First-principles data

formula & system & functional & remark & result \\
\hline
amorphous HfO2 with 6.7 OH per nm² & reaction O-H* + HfCl4 → O-HfCl3* + HCl at a full inhibitor layer of 1,2-ethanedithiol (bound by ethanedithiol + OH* → C2H5S2* + H2O; 3.3 per nm²), 1.19 nm² cell, gas at 10 Pa & transition-state theory on optB88-vdW//r2SCAN+rVV10 & not checked against measurements; an unconfirmed saddle; one patch of a glass that a learned potential made; the separated products may be too high; with estimated vibrations & log10 of the net rate per site in s⁻¹, ignoring competing reactions (150 °C) -1.4; log10 of the net rate per site in s⁻¹, ignoring competing reactions (250 °C) -1.1; log10 of the net rate per site in s⁻¹, ignoring competing reactions (350 °C) -1.1 \\
clean (110) facet of W & reaction WOCl4 → WOCl3* + Cl* at a full inhibitor layer of aniline (bound by aniline → C6H6N* + ½ H2; 2.7 per nm²), less one molecule per cell,, A = 1.48 nm², P = 10 Pa & transition-state theory on optB88-vdW//r2SCAN+rVV10 & not checked against measurements; an unconfirmed saddle; the product can fall back, so it assumes a further step that takes 1 s; with estimated vibrations & log10 of the net rate per site in s⁻¹, ignoring competing reactions (250 °C) 0.8; log10 of the net rate per site in s⁻¹, ignoring competing reactions (400 °C) 0.6; log10 of the net rate per site in s⁻¹, ignoring competing reactions (550 °C) 0.5 \\
bare Cu(111) & reaction Co(CO)3(NO) → O* + C3CoNO3*, 0.88 nm² cell, gas at 10 Pa & transition-state theory on optB88-vdW//r2SCAN+rVV10 & r2SCAN+rVV10 missed its lab check on sticking probabilities; the product can fall back, so it assumes a further step that takes 1 s & log10 of the net rate per site in s⁻¹, ignoring competing reactions (150 °C) -3.1; log10 of the net rate per site in s⁻¹, ignoring competing reactions (250 °C) -2.9; log10 of the net rate per site in s⁻¹, ignoring competing reactions (350 °C) -4.3; log10 of the net rate per site in s⁻¹, ignoring competing reactions (450 °C) -5.7 \\
OH-terminated amorphous SiO₂ (4.1 OH nm⁻²) & reaction [C8H17O3P]H* + MoCl5 → [C8H17O3P]MoCl4* + HCl at a full inhibitor layer of octylphosphonic acid (bound by OctPO3H2 + OH* → PC8H18O3* + H2O; 4.1 per nm²), A = 1.45 nm², P = 10 Pa & transition-state theory on optB88-vdW//r2SCAN+rVV10 & not checked against measurements; a higher saddle may lie on the way; no saddle was found; one patch of a glass that a learned potential made; the products lie above the transition state; the slab has a lower form; with estimated vibrations & log10 of the net rate per site in s⁻¹, ignoring competing reactions (250 °C) -8.0; log10 of the net rate per site in s⁻¹, ignoring competing reactions (400 °C) -6.2; log10 of the net rate per site in s⁻¹, ignoring competing reactions (550 °C) -5.1 \\
TiN(111), with a full layer of O in the places of the next N, and H on one O in three, carrying the product of O-H* + CoCp(CO)2 → O-Co(CO)2* + CpH & reaction Co(CO)2* + H2 → Co(CO)(H2)* + CO, 0.93 nm² cell, gas at 10 Pa & transition-state theory on optB88-vdW//r2SCAN+rVV10 & not checked against measurements; includes a rearrangement of the surface; the precursor's own reaction is doubtful & log10 of the net rate per site in s⁻¹, ignoring competing reactions (150 °C) -8.8; log10 of the net rate per site in s⁻¹, ignoring competing reactions (250 °C) -6.4; log10 of the net rate per site in s⁻¹, ignoring competing reactions (350 °C) -4.9; log10 of the net rate per site in s⁻¹, ignoring competing reactions (450 °C) -3.8 \\
clean (0001) facet of Ru & reaction Ru(EtCp)2 → C14H17Ru* + H* (by C-H scission; Ru(EtCp)2 = bis(ethylcyclopentadienyl)ruthenium) at a full inhibitor layer of butylsilane (bound by SiH3(nBu) → SiC4H10* + H2; 6.3 per nm²), A = 1.57 nm², P = 10 Pa & transition-state theory on optB88-vdW//r2SCAN+rVV10 & not checked against measurements; a surface atom is drawn up, over an unknown barrier; from a constrained structure, not a true saddle; the final products' energy is unknown; the reference layer relaxed to a lower form; with estimated vibrations & log10 of the net rate per site in s⁻¹, ignoring competing reactions (150 °C) -70.0; log10 of the net rate per site in s⁻¹, ignoring competing reactions (250 °C) -56.9; log10 of the net rate per site in s⁻¹, ignoring competing reactions (350 °C) -48.0 \\